{"compound": "F6FePd", "space_group": "C2/c", "method": "a study of an altermagnet's splitting in HSE06 (with r2SCAN+U's k-mesh correction)", "remark": "from a coarse k-mesh", "average altermagnetic spin splitting (HSE06) [eV]": 0.059}
{"compound": "CuO", "space_group": "Cccm", "method": "DFT-HSE06", "average altermagnetic spin splitting (HSE06) [eV]": 0.198}
{"compound": "rhombohedral CuLaO3", "method": "DFT-HSE06", "average altermagnetic spin splitting (HSE06) [eV]": 0.037}
{"compound": "FeO4Sb", "space_group": "P21/c", "method": "a test of r2SCAN+U's magnetic order (no splitting calculated)", "average altermagnetic spin splitting (HSE06) [eV]": 0.000}